Q: What does HSE06+D3(BJ) give for In3Ga3SSe5 (space group Cm, #8) (+1.5% equibiaxial strain in (001))?
A: The calculated band gap is 1.48 eV.

Task: estimate the HISS result for AgCuAl2Te4 (space group I-42m, #121).
Answer: calculated smallest direct gap 1.886 eV, hole mass (harmonic mean over directions) 0.313 m_e, shear modulus (Hill average) 22.64 GPa, Young's modulus (Hill average) 59.41 GPa, elastic constant C11 72.86 GPa and elastic constant C12 45.65 GPa

Q: What does GGA-PBEsol give for Ba2LaRuO6 (space group P-1) (+1% biaxial strain in the (100) plane, other dimensions held) (remark: not the ground state; without LO-TO splitting)?
A: The highest zone-center phonon frequency is 711 cm-1.

Q: What does HSE give for K2ThSnS4 (space group P2/m)?
A: The formation energy is -1.50 eV/atom.

Task: estimate the r2SCAN+D3(BJ) result for YZnAsO (space group R-3m).
Answer: hole mass (harmonic mean over directions) 0.310 m_e

Task: estimate the r²SCAN result for alpha-silicon nitride ((11-20) biaxial strain, ε∥ = +4.5%, ε⊥ = 0).
Answer: mean distance to the nearest neighbour 1.770 Å, shortest distance from N to its first shell of neighbours 1.756 Å and longest distance from N to its first shell of neighbours 1.811 Å

Task: estimate the LDA result for Ni6AgSb (space group P-6m2, #187) (using the Ni6InSb cell parameters).
Answer: density of states within about 0.2 eV of the Fermi level 1.433 states/eV per atom, spin polarisation near the Fermi level -12.53 % and largest spin moment on one atom 0.079 μB

Task: estimate the r²SCAN result for hexagonal barium fluoride.
Answer: formation energy -4.09 eV/atom
When BaF2 (Fm-3m) is measured, the formation enthalpy is -286 kcal/mol (298 K).

Q: What does r²SCAN give for Lu2InGaN4 (space group Amm2)?
A: The mean electron effective mass is 0.23 m_e.

Q: What does r²SCAN give for AgCd2AlTe4 (space group I-42m, #121) (+1.5% equibiaxial strain in (001))?
A: The lowest optical phonon at the zone centre (negative if imaginary) is 33.42 cm⁻¹.

Task: estimate the r²SCAN result for MgPbSSe (space group R3m).
Answer: elastic constant C13 43.15 GPa, elastic constant C33 107.3 GPa, elastic constant C44 40.19 GPa, Poisson's ratio (Hill average) 0.273, longitudinal speed of sound in a polycrystal 4.186 km/s and transverse speed of sound in a polycrystal 2.340 km/s

Q: What does HSE06+BSE give for Y2O2ClI (space group P4mm, #99) (using the La2O2ClI cell parameters)?
A: The refractive index at 589 nm with excitons is 2.181.